Calculated properties

Calculations on YZnAsO(101) surface (space group #129) (outermost layer As, subsurface ZnO) with DFT-r2SCAN yield an outer atoms move out from slab middle (As) of 0.14 Å.